Simulation summary

antiparallel bilayer SnSe2 with AbC AcB stacking, biaxial strain ε = -2%, site order: bottom to top, uppercase = anion | r2SCAN+rVV10 (remark: not checked against measurements) | valence band maximum relative to the vacuum above (at 0.24 of the way from Γ to M): -6.081 eV | share of the valence band maximum on layer 1 from the bottom: 58 % | share of the valence band maximum on layer 2 from the bottom: 42 % | conduction band minimum relative to the vacuum above (at M): -5.217 eV | share of the conduction band minimum on layer 1 from the bottom: 38 % | share of the conduction band minimum on layer 2 from the bottom: 62 %
Ga dangling bond with two As and one O back-bond near the Al2O3/cation-terminated In0.5Ga0.5As(001) interface, 0.5 Å into the In0.5Ga0.5As from interface 2, the lower cation-terminated (001) face of In0.5Ga0.5As against Al2O3, total charge 0, reaction: Ga-H → bare Ga + H in a nearby bond | r²SCAN (remark: one path at one site in one model; the bonds that change differ from those named; not checked against measurements) | forward barrier: 1.07 eV
amorphous AlOF, reaction Al* + 3 F* + 3 Zn(C2H5)2(g) → Al vacancy + Al(C2H5)3(g) + 3 ZnF(C2H5)(g) at a top Al atom (originally bonded to 4 F and 2 O), in a rebuilt form of the surface, 1.39 nm² cell | r2SCAN+rVV10 (remark: this method missed its lab check on which materials etch; one site of one small amorphous model) | overall reaction energy per atom removed: 7.90 eV
amorphous InGaZnO4 (a-InGaZnO4), Ga atom (bonded to 4 O; 2.41 Å from the defect) at interstitial H (charge +1; as a hydroxyl; nearest metals Ga at 2.3 Å, Ga at 2.4 Å, Zn at 2.6 Å, Zn at 2.6 Å and Ga at 2.9 Å) | r²SCAN (remark: not checked against measurements; a learned potential made the glass; without the cell's charged background, about 0.2 eV higher per unit of positive charge; with the core hole its sign may differ) | initial-state Ga 1s binding-energy shift (relative to its element's mean in the defect-free film): -0.20 eV | initial-state Ga 1s binding-energy shift (relative to the same atom without the defect): 0.22 eV